Q: What does WC give for a neutral calcium monovacancy (site 1 of 2) in CaF2 in P-62m (27 atoms per supercell)?
A: The net spin magnetisation per cell is 2 Bohr magnetons and the highest spin magnetic moment among all atomic sites is 0.265 Bohr magnetons.

Task: estimate the PET-MAD-S 1.6 (machine-learned potential) result for Na2LiTeF in P4/mmm.
Answer: mean atomic volume 18.4 A^3/atom

Task: estimate the DFT-HSE06 result for Ti2Al in I4/mmm.
Answer: density of states N(E) averaged over approximately E_F ± 0.4 eV 0.479 states/eV per atom

Q: What does DFT (LDA) give for the (1 0 0) facet of YRh2Ga2 in P4/nmm (6.3-Å-thick slab)?
A: The density of states N(E) averaged over approximately E_F ± 0.2 eV is 0.492 states/eV per atom.

Task: estimate the PET-OMat-S (machine-learned potential) result for the (11-20) facet of Cu7Al in R-3m (6.4-Å-thick slab).
Answer: surface energy per unit area 1.51 J/m^2

Q: What does MACE-MPA-0 (machine-learned potential) give for the (0 1 0) facet of ordered W0.5Mo0.5Ge0.5Si1.5 in Cmcm (4.0-Å-thick slab)?
A: The surface energy per unit area is 1.87 J/m^2.

Task: estimate the DFT-r2SCAN result for Y2RuCoSi2 in P-4m2.
Answer: density of states N(E) averaged over approximately E_F ± 0.4 eV 0.517 states/eV per atom

Q: What does DD-r2SCANH give for In substituting for As in CdAs2 in I4122 (1 in 16)?
A: The net spin magnetisation per cell is 0.006 Bohr magnetons and the highest spin magnetic moment among all atomic sites is 0.002 Bohr magnetons.

Q: What does r2SCAN+D4 give for MgIn8Bi6 in R-3?
A: The density of states N(E) averaged over approximately E_F ± 0.4 eV is 0.379 states/eV per atom.

Task: estimate the DFT-r2SCAN result for the (1 1 0) facet of Sr2Ca2In2N in I41/amd (7.3-Å-thick slab).
Answer: E_vac − E_F 2.44 eV

Q: What does DFT-r2SCAN give for Te substituting for Br (next to 2 Ca and 1 Mn) in a sheet of Ca2MnBr6 (1 in 18)?
A: The length of lattice vector a is 4.120 angstrom, the cell parameter along the b axis is 21.46 angstrom, the separation of the outermost nuclei along the surface normal is 3.433 angstrom, the mean dopant-site bond length (CN = 3) is 2.960 angstrom and the ΔA_atom/A_atom is 0.304 %.

Q: What does MACE-MPA-0 (machine-learned potential) give for La2Ni4AsPN2 in Amm2?
A: The incompressibility is 119 GPa.

Q: What does DFT-HSE06 give for a lead dopant on an indium site in HfPdIn in P31m (1-in-9 replacement)?
A: The substitutional energy is 0.79 eV.

Q: What does r2SCAN+rVV10 give for the (1 0 0) facet of Sc4SiPS2 in I-4m2 (13.1-Å-thick slab)?
A: The density of states N(E) averaged over approximately E_F ± 0.2 eV is 0.228 states/eV per atom.

Task: estimate the DFT-PBEsol result for a neutral chromium-on-vanadium antisite in VCr3 in P4/mmm (chromium-rich, 32 atoms/cell).
Answer: formation enthalpy -0.05 eV

Q: What does rVV10 give for a sheet of ZrPt2Se5Te in Cm (3 layers) (remark: doubtful)?
A: The CBM effective mass is 0.61 m_e.

Task: estimate the PET-OMAD-S (machine-learned potential) result for a neutral Mg vacancy (10-fold site) in Mg10LaPd2 in P-1 (26-atom cell, from the pure elements).
Answer: formation enthalpy 0.70 eV

Q: What does DFT (LDA) give for Y2Pd2Si in C2/m?
A: The density of states N(E) averaged over approximately E_F ± 0.4 eV is 0.645 states/eV per atom.

Q: What does HISS give for the (1 0 0) facet of Rb2CdF2Cl2 in I4/mmm (9.1-Å-thick slab)?
A: The calculated bandgap is 5.96 eV.

Task: estimate the DFT-PBEsol result for the (1 0 0) facet of SrRu2GeAs in I4mm (6.3-Å-thick slab).
Answer: E_vac − E_F 4.03 eV

Task: estimate the vdW-DF2 result for ordered TlCl0.6Br0.4 in C2/m (remark: doubtful: it includes the strain energy of another functional's geometry).
Answer: E_f -1.22 eV/atom

Task: estimate the DFT-PBEsol result for the (11-20) facet of BaNi3 in R-3m (4.1-Å-thick slab).
Answer: calculated bandgap 0.00 eV

Q: What does DFT-PBEsol give for the (11-20) facet of Ta2CN in P-6m2 (4.5-Å-thick slab)?
A: The density of states N(E) averaged over approximately E_F ± 0.2 eV is 0.751 states/eV per atom.

Task: estimate the DFT-PBEsol result for Sr3PbZr4Se12 in Pm.
Answer: E_f -1.46 eV/atom